Simulation summary

r2SCAN on HSE06 geometries run on α-Al2O3 (R-3c), complex of carbon incorporated on the oxygen sublattice and an oxygen vacancy defect, charge -1, spin 1/2, about C1 symmetry, nucleus: Al with 5 O at 1.89 to 2.08 Å and 1 C at 1.91 Å, 5.68 Å from the atom with the most spin finished: aluminum-27 nuclear quadrupole coupling eQV_zz/h = -11.9 MHz, local spin population from Voronoi analysis = 0.038 electrons
HSE run on wurtzite AlN (P63mc), N on Al's site, charge -3, spin 1/2, about C1 symmetry, nucleus: Al with 4 N at 1.81 to 1.90 Å, 2.89 Å from the atom with the most spin (remark: the sign means little, as η is near 1) finished: aluminum-27 nuclear quadrupole coupling eQV_zz/h = 4.38 MHz, asymmetry of the EFG tensor = 0.94